Simulation summary

HfO4Ti (P2_1), (100) slab, thickness t = 9.9 Å / PBE / electron affinity (EA): 4.88 eV